Sr2ZnBiN (strontium zinc bismuth nitride) in P21/m was studied in r2SCAN+rVV10, where its electron density of states mass equals 2.1 m_e, its effective density of conduction states at 300 K equals 7.6e+19 per cm³, its distance to the next conduction band equals 0.00 eV, its hole mass equals 0.15 m_e, its hole density of states mass equals 0.35 m_e and its effective density of valence states at 300 K equals 5.2e+18 per cm³.
Within r2SCAN+rVV10, ordered Cs0.5Li0.5BCl4 in R-3 is found to have an electron density of states mass of 6.9 m_e, an effective density of conduction states at 300 K of 4.5e+20 per cm³, a distance to the next conduction band of 0.00 eV, a hole mass of 6.9 m_e, a hole density of states mass of 18 m_e and an effective density of valence states at 300 K of 1.8e+21 per cm³.
Ba2In(OH)7 in C2/c was studied in r²SCAN, where its electron density of states mass equals 0.44 m_e, its effective density of conduction states at 300 K equals 7.3e+18 per cm³, its distance to the next conduction band equals 1.56 eV, its hole mass equals 9.5 m_e, its hole density of states mass equals 11 m_e and its effective density of valence states at 300 K equals 9.4e+20 per cm³.
Within r²SCAN, silica (SiO2) in Cmcm is found to have an electron density of states mass of 0.64 m_e, an effective density of conduction states at 300 K of 1.3e+19 per cm³, a distance to the next conduction band of 1.00 eV, a hole mass of 2.0 m_e, a hole density of states mass of 3.5 m_e and an effective density of valence states at 300 K of 1.6e+20 per cm³.
CrMo2Se2S4 in R3m was studied in r2SCAN+rVV10, where its electron density of states mass equals 3.7 m_e, its effective density of conduction states at 300 K equals 1.8e+20 per cm³, its distance to the next conduction band of its spin equals 0.00 eV, its hole mass equals 0.95 m_e, its hole density of states mass equals 0.88 m_e and its effective density of valence states at 300 K equals 2.1e+19 per cm³.
Within r²SCAN, BaGeB2Se6 in P1 is found to have an electron density of states mass of 3.2 m_e, an effective density of conduction states at 300 K of 1.4e+20 per cm³, a distance to the next conduction band of 0.54 eV, a hole mass of 1.3 m_e, a hole density of states mass of 3.7 m_e and an effective density of valence states at 300 K of 1.8e+20 per cm³.
Within r2SCAN+rVV10, C16H16ClNO4 in Cc is found to have an electron density of states mass of 13 m_e, an effective density of conduction states at 300 K of 1.2e+21 per cm³, a distance to the next conduction band of 0.00 eV, a hole mass of 14 m_e, a hole density of states mass of 8.9 m_e and an effective density of valence states at 300 K of 6.7e+20 per cm³.
Within r2SCAN+U, BaTi6O12 (barium titanium oxide) in P-1 is found to have an electron density of states mass of 3.7 m_e, an effective density of conduction states at 300 K of 1.8e+20 per cm³, a distance to the next conduction band of its spin of 0.04 eV, a distance to the conduction bottom of the other spin of 0.09 eV, a hole mass of 7.8 m_e and a hole density of states mass of 7.1 m_e.
Within r2SCAN+U, CuCrW2O8 (copper chromium tungsten oxide) in C2/c is found to have an electron density of states mass of 5.4 m_e, an effective density of conduction states at 300 K of 3.2e+20 per cm³, a distance to the next conduction band of its spin of 0.10 eV, a hole mass of 5.6 m_e, a hole density of states mass of 8.3 m_e and an effective density of valence states at 300 K of 6e+20 per cm³.
Within r2SCAN+rVV10, KErSnCl6 (potassium erbium tin chloride) in P312 is found to have an electron density of states mass of 2.4 m_e, an effective density of conduction states at 300 K of 9.5e+19 per cm³, a distance to the next conduction band of 0.36 eV, a hole mass of 5.6 m_e, a hole density of states mass of 7.1 m_e and an effective density of valence states at 300 K of 4.8e+20 per cm³.
Sr3BiP (strontium bismuth phosphide) in Pm-3m was studied in r2SCAN+rVV10, where its electron density of states mass equals 0.058 m_e, its effective density of conduction states at 300 K equals 3.5e+17 per cm³, its distance to the next conduction band equals 0.50 eV, its hole mass equals 0.33 m_e, its hole density of states mass equals 0.57 m_e and its effective density of valence states at 300 K equals 1.1e+19 per cm³.
KNaSrCl4 (potassium sodium strontium chloride) in Imma was studied in r2SCAN+rVV10, where its electron density of states mass equals 0.49 m_e, its effective density of conduction states at 300 K equals 8.6e+18 per cm³, its distance to the next conduction band equals 1.39 eV, its hole mass equals 6.7 m_e, its hole density of states mass equals 6.6 m_e and its effective density of valence states at 300 K equals 4.2e+20 per cm³.